Formula	Symmetry	measured	Functional	Result
Mg2Pt3O8	P63mc, no. 186	-	r2SCAN	calculated density 8.56 g/cm^3; E_compound − E_competing phases 25 meV atom⁻¹; E_coh per atom 4.67 eV/atom
BaSrHf2O6	Cmcm, no. 63	-	r2SCAN	calculated density 7.95 g/cm^3; E_compound − E_competing phases 14 meV atom⁻¹; E_coh per atom 7.00 eV/atom
Heusler Cu2TiIn	Fm-3m, no. 225	-	r2SCAN	calculated density 8.08 g/cm^3; E_coh per atom 3.87 eV/atom; D(EF) 0.45 per eV per atom
InSbS2	Pc, no. 7	-	r2SCAN	calculated density 4.47 g/cm^3; E_compound − E_competing phases 233 meV atom⁻¹; E_coh per atom 3.03 eV/atom
Y2SiI	P-3m1, no. 164	-	r2SCAN	calculated density 4.70 g/cm^3; E_compound − E_competing phases 154 meV atom⁻¹; E_coh per atom 4.50 eV/atom; D(EF) 0.55 per eV per atom
PaZn2Al2	I4/mmm, no. 139	-	r2SCAN	calculated density 7.60 g/cm^3; E_coh per atom 3.55 eV/atom; D(EF) 0.497 per eV per atom
Sr2FeH6	Fm-3m, no. 225	-	r2SCAN	calculated density 3.88 g/cm^3; E_compound − E_competing phases -140 meV atom⁻¹; E_coh per atom 3.05 eV/atom
Cs2LiLuBr6	P-3m1, no. 164	-	PBEsol	calculated density 4.70 g/cm^3
KPaF6	Fm-3m	-	PBEsol	calculated density 3.00 g/cm^3
In3GaSn	P21/m	-	r2SCAN	calculated density 7.00 g/cm^3; E_compound − E_competing phases 69 meV atom⁻¹; E_coh per atom 2.59 eV/atom; D(EF) 0.45 per eV per atom
SrMg3Zn	P4/nmm	-	PBEsol	calculated density 2.96 g/cm^3; D(EF) 0.47 per eV per atom
VCuBe4	F-43m, no. 216	-	r2SCAN	calculated density 4.31 g/cm^3; E_compound − E_competing phases 158 meV atom⁻¹; E_coh per atom 4.00 eV/atom; D(EF) 0.32 per eV per atom
BaCe(BO3)2	R-3, no. 148	-	r2SCAN	calculated density 4.53 g/cm^3; E_compound − E_competing phases 38 meV atom⁻¹; E_coh per atom 6.65 eV/atom
BaCdTe2	I4/mcm, no. 140	-	r²SCAN+rVV10	calculated density 6.33 g/cm^3; E_compound − E_competing phases 26 meV atom⁻¹; E_coh per atom 3.44 eV/atom
LiMgPO4	I-4, no. 82	-	r2SCAN	calculated density 2.55 g/cm^3; E_coh per atom 5.24 eV/atom
FePS	P21/c	density = 4.84 g/cm³ (arsenopyrite type, 298 K, X-ray density)	r2SCAN	calculated density 4.98 g/cm^3; E_compound − E_competing phases 94 meV atom⁻¹; E_coh per atom 4.07 eV/atom
Tl2SrCl4	P4/mmm, no. 123	-	r²SCAN+rVV10	calculated density 5.48 g/cm^3; E_coh per atom 3.58 eV/atom
LiPt2Be	R-3m, no. 166	-	r2SCAN	calculated density 12.91 g/cm^3; E_compound − E_competing phases 181 meV atom⁻¹; E_coh per atom 4.75 eV/atom; D(EF) 0.37 per eV per atom
La3Ti2N6	I4/mmm, no. 139	-	r2SCAN	calculated density 6.19 g/cm^3; E_compound − E_competing phases -66 meV atom⁻¹; E_coh per atom 6.17 eV/atom; D(EF) 0.24 per eV per atom
Nd4Ti7O20	P2/c, no. 13	-	r2SCAN	calculated density 5.06 g/cm^3
NOClF2	Pm	-	r2SCAN	calculated density 2.16 g/cm^3; E_compound − E_competing phases 6 meV atom⁻¹; E_coh per atom 2.62 eV/atom
RbLiWO4	I-4, no. 82	-	r2SCAN	calculated density 4.33 g/cm^3; E_compound − E_competing phases -12 meV atom⁻¹; E_coh per atom 5.50 eV/atom
RbSi4(SeH)3Se7	P1, no. 1	-	r²SCAN+rVV10	calculated density 3.32 g/cm^3; E_compound − E_competing phases 21 meV atom⁻¹; E_coh per atom 3.48 eV/atom
SrRh2Ge2	I4/mmm, no. 139	-	r2SCAN	calculated density 7.64 g/cm^3; E_coh per atom 4.94 eV/atom; D(EF) 0.27 per eV per atom
SrIn2Se2	R-3m, no. 166	-	r²SCAN+rVV10	calculated density 5.43 g/cm^3; E_compound − E_competing phases 63 meV atom⁻¹; E_coh per atom 3.68 eV/atom
Sc2(CN2)3	P6322, no. 182	-	r2SCAN	calculated density 2.36 g/cm^3; E_compound − E_competing phases -65 meV atom⁻¹; E_coh per atom 6.28 eV/atom
Ta2PSe2	P-3m1, no. 164	-	optB86b-vdW	calculated density 9.07 g/cm^3; D(EF) 0.377 per eV per atom
KCu6Se6	Fmmm, no. 69	-	r2SCAN	calculated density 4.71 g/cm^3; E_coh per atom 3.36 eV/atom; D(EF) 0.55 per eV per atom
Li2TiS3	Fddd	-	r²SCAN+rVV10	calculated density 2.71 g/cm^3; E_compound − E_competing phases -38 meV atom⁻¹; E_coh per atom 4.46 eV/atom
SrSn2GeSe4	Cmmm, no. 65	-	r²SCAN+rVV10	calculated density 5.56 g/cm^3; E_compound − E_competing phases 97 meV atom⁻¹; E_coh per atom 3.78 eV/atom; D(EF) 0.00 per eV per atom
Lu2BiThO4	P4/mmm, no. 123	-	r2SCAN	calculated density 10.11 g/cm^3; E_compound − E_competing phases 35 meV atom⁻¹; E_coh per atom 6.86 eV/atom; D(EF) 0.07 per eV per atom
6R-PbI2	R-3m, no. 166	PbI2 (P-3m1): density = 6.16 g/cm³ (specific gravity), cohesive energy = 139.7 kcal/mol, or 2.019 eV per atom	r²SCAN+rVV10	calculated density 5.99 g/cm^3; E_compound − E_competing phases -731 meV atom⁻¹; E_coh per atom 2.73 eV/atom